Computed values

Ni3AgAl4 (P4/mmm, No. 123), (110)-oriented surface, 8.1-Å-thick slab by r²SCAN => surface energy 1.56 J/m2
Fe2Pd8Al (C2/m, No. 12), (100)-oriented surface, 6.6-Å-thick slab by r²SCAN => surface energy 1.86 J/m2
Ba2Y2O5 (C2/m, No. 12), (010)-oriented surface, 6.4-Å-thick slab by GGA-PBEsol => surface energy 0.86 J/m2
PdTl2Br2Cl4 (I4/mmm, No. 139), (100)-oriented surface, 10.4-Å-thick slab by HSE => surface energy 0.07 J/m2
Nb4B2SnAs (P-6m2, No. 187), (11-20)-oriented surface, 5.0-Å-thick slab by r²SCAN+SOC (remark: doubtful: it includes the strain energy of another functional's geometry) => surface energy 2.49 J/m2
Hf6InN (R-3, No. 148), (11-20)-oriented surface, 12.6-Å-thick slab by PET-OMat-S (machine-learned potential) => surface energy 1.78 J/m2
BaPdZn2 (Cmcm, No. 63), (001)-oriented surface, 11.3-Å-thick slab by r²SCAN-L (remark: doubtful: it includes the strain energy of another functional's geometry) => surface energy 0.66 J/m2
Sc4RhPd3 (P4/mmm, No. 123), (110)-oriented surface, 6.8-Å-thick slab by r²SCAN+SOC (remark: doubtful: it includes the strain energy of another functional's geometry) => surface energy 1.38 J/m2